Computed values

According to r²SCAN+rVV10, Ti₂S₃ in C2/m has an atomic volume of 17.2 Å³/atom.
According to r²SCAN+U+rVV10, CuTiF6 in P-1 has an atomic volume of 12.0 Å³/atom.
At the DFT-HSE06 level, Zr₈Ge₇WO₃₂ in I-4 shows an atomic volume of 10.5 Å³/atom.
According to r²SCAN+rVV10, LaScSb in I4/mmm has an atomic volume of 28.6 Å³/atom.
At the HSE06+D3 level, BaGa₂I₆ in R3 shows an atomic volume of 41.2 Å³/atom.
According to DFT-r2SCAN, Au2CdSn in P21/m has an atomic volume of 21.2 Å³/atom.
At the r²SCAN+rVV10 level, Cd₄Te₃S in P-43m shows an atomic volume of 32.0 Å³/atom.
At the DFT-r2SCAN level, Er₄Ni₃Si in Pmm2 shows an atomic volume of 19.8 Å³/atom.